DFT results

* w-Al0.67Sc0.33N(0001) capacitor (Pt(111) electrodes, shorted, V = 0), 8 cation planes thick, ordered alloy with zigzag chains of the rarer cation, fcc Pt strained to fit the film, abrupt single-domain model, polarized from bottom to top, with one added H atom in the layer of cation plane 2 from the bottom, one per 55 Å², neutral cell, planes counted from the interface that the polarization points away from: r2SCAN+rVV10 (remark: not checked against measurements) cation ⟨q_Bader⟩ in cation layer 1 2.22 e, cation ⟨q_Bader⟩ in cation layer 2 2.23 e, cation ⟨q_Bader⟩ in cation layer 3 2.23 e, cation ⟨q_Bader⟩ in cation layer 4 2.23 e, cation ⟨q_Bader⟩ in cation layer 5 2.23 e, cation ⟨q_Bader⟩ in cation layer 6 2.23 e